First-principles data

r2SCAN+rVV10 gives Cu<sub>2</sub>HfI<sub>6</sub> (space group C2) a formation energy of -0.62 eV atom⁻¹.
r2SCAN+rVV10 gives the (111) antifluorite CMg<sub>2</sub> surface a surface energy of 1.09 J m-2.
HSE (33% exact exchange) defect energies in mass action gives GaP:Mg (N_Mg = 10^17.05 cm⁻³, T<sub>growth</sub> = 850 °C, anion share = 0.55) a log10 p (cm^-3) of 17.03 and a log10 of the compensating charge concentration in cm⁻³ of 12.04.
r²SCAN predicts that AsMo<sub>2</sub>VW<sub>6</sub> (space group P4/nmm) has a density of 15.04 g/cm3, an energy relative to competing phases of 50 meV/atom, an atomization energy per atom of 6.75 eV atom⁻¹ and an electronic DOS g(E<sub>F</sub>) of 0.40 per eV per atom.
r2SCAN+rVV10 predicts that the (100) AlLaN<sub>2</sub> surface (space group P2<sub>1</sub>/c) has a surface energy of 0.93 J m-2.
VASP (PBEsol) predicts that GaN–AlN alloy (5% AlN) doped with Mg to 10^16.3 cm⁻³ and grown at 1050 °C at anion share 1 has an acceptor level measured from the valence-band edge of 0.219 eV.
r²SCAN predicts that RbCaF3 (space group Pm-3m) has a formation energy of -3.72 eV atom⁻¹.
r²SCAN gives RuIr (space group Pmma) a formation energy of -0.05 eV atom⁻¹.
rev-vdW-DF2 predicts that the (001) BaBrOTl surface (space group Pmmn) has a surface energy of 0.18 J m-2.
VASP (PBEsol with hybrid band edges) predicts that a diamond (C) crystal grown at a temperature of 1700 °C with 10^18.8 boron atoms per cubic centimeter has a log10 p (cm^-3) of 16.42, a log10 of the solubility limit in cm⁻³ of 19.76 and a supersaturation expressed as a chemical potential difference of -0.654 eV.
PBE predicts that a surface terminated by HO–Si(O)–Si–F dimers has a steric and strain contribution to the energy of 0.91 eV per dimer and an ionisation energy of 5.65 eV.
VASP (PBEsol) predicts that 4H-SiC with aluminum doping of 10^20.2 cm⁻³ for a growth temperature of 1400 °C and an anion share of 1 has a log10 p (cm^-3) of 19.77, a log10 of the compensating charge concentration in cm⁻³ of 16.04 and a supersaturation expressed as a chemical potential difference of 0.251 eV.
r²SCAN gives the (331) surface of Y2PdAg (space group Fm-3m) an electron work function of 3.14 eV.
r2SCAN+U gives FeO<sub>2</sub>Rb (space group Fd-3m) a formation energy of -1.69 eV atom⁻¹.
r²SCAN gives Ca<sub>3</sub>IrO (space group Pm-3m) a formation energy of -1.34 eV atom⁻¹.
r2SCAN+U, scaled to measurement predicts that pyrochlore Cd<sub>2</sub>Nb<sub>2</sub>O<sub>7</sub> (ion: Mn4+) has an E(²E) of Mn⁴⁺ from r2SCAN+U of 1.77 eV.